Formula & Symmetry & Case & Method & Remark & Result \\
\hline
ZrN & Fm-3m & dissolved Li, rich limits set by the pure elements or spontaneous vacancies, ignoring other compounds & r²SCAN & this method missed its lab check & equilibrium activation energy for diffusion by the Zr vacancy mechanism, relative to its most stable site (Zr-rich limit) 5.61 eV; Q (V_Zr mechanism, equilibrium, N-rich, from the most stable site) 3.39 eV \\
ZrB$_{2}$ (zirconium diboride) & P6/mmm & W solute, rich limits from the elemental reference phases or the onset of spontaneous vacancy formation, neglecting secondary compound phases & RPBE on r2SCAN geometries & the same calculation in r2SCAN missed its lab check; may not be converged with the cell's size; this route is in doubt & equilibrium activation energy for diffusion by the Zr vacancy mechanism, relative to its most stable site (Zr-rich limit) 10.94 eV; Q (V_Zr mechanism, equilibrium, B-rich, from the most stable site) 7.95 eV \\